Simulation summary

| crystal | system | functional | remark | bond dissociation energy at 0 K [eV] |
|---|---|---|---|---|
| unimolecular decomposition of NbFCl(g) to NbCl(g) and F(g) | - | B2GP-PLYP-D3(BJ)//ωB97X-D3(BJ) | not checked against measurements | 6.52 |
| gas-phase dissociation Ag(PMe3) → Ag + PMe3 | - | CCSD(T)//ωB97X-D3(BJ) | not checked against measurements | 0.52 |
| the gas-phase dissociation IrF3Cl → IrF3 + Cl | - | B2GP-PLYP-D3(BJ)//ωB97X-D3(BJ) | not checked against measurements | 2.89 |
| the gas-phase dissociation Zr(MeCp)Me(OMe) → ZrMe(OMe) + MeCp | - | r2SCAN-D4//ωB97X-D3(BJ) | not checked against measurements; a ground state's spin is unsure | 4.39 |
| gas-phase dissociation ZrCp2Me → ZrCp2 + CH3 | - | B2GP-PLYP-D3(BJ)//ωB97X-D3(BJ) | not checked against measurements | 2.93 |
| the gas-phase dissociation Hf(NMe2)3(OiPr) → Hf(NMe2)3 + OiPr | - | PBE0-D3(BJ)//ωB97X-D3(BJ) | not checked against measurements | 5.17 |
| gas-phase dissociation Hf(CF3)(OMe)3 → Hf(OMe)3 + CF3 | - | B2GP-PLYP-D3(BJ)//ωB97X-D3(BJ) | not checked against measurements | 3.52 |
| reaction CoO(OH)2(g) → CoO(OH)(g) + OH(g) | - | CCSD(T)//ωB97X-D3(BJ) | not checked against measurements; some of this molecule's thresholds have a large triples correction | 2.42 |
| the gas-phase dissociation IrMe(CO) → IrMe + CO | - | r2SCAN-D4//ωB97X-D3(BJ) | not checked against measurements; includes a large, rough spin-orbit shift | 2.61 |
| gas-phase dissociation MoCp(allyl)(CO)2 → MoCp(CO)2 + allyl | - | PBE0-D3(BJ)//ωB97X-D3(BJ) | not checked against measurements | 3.35 |
| the gas-phase dissociation InCl3(NHMe2) → InCl2(NHMe2) + Cl | - | r2SCAN-D4//ωB97X-D3(BJ) | not checked against measurements | 3.99 |
| gas-phase dissociation SiCl2(SMe) → SiCl2 + SMe | - | r2SCAN-D4//ωB97X-D3(BJ) | not checked against measurements | 2.14 |
| gas-phase dissociation Mg(NMe2)(OH) → Mg(OH) + NMe2 | - | ωB97M-V//ωB97X-D3(BJ) | not checked against measurements | 2.90 |
| gas-phase dissociation Ru(acac)2(CO) → Ru(acac)(CO) + acac | acac: acetylacetonato | PBE0-D3(BJ)//ωB97X-D3(BJ) | not checked against measurements | 3.73 |
| the gas-phase dissociation BMe(AsH3) → BMe + AsH3 | - | PBE0-D3(BJ)//ωB97X-D3(BJ) | not checked against measurements; a ground state's spin is unsure | 0.17 |
| unimolecular decomposition of Al(O)H(g) to AlH(g) and O(g) | - | CCSD(T)//ωB97X-D3(BJ) | not checked against measurements | 5.21 |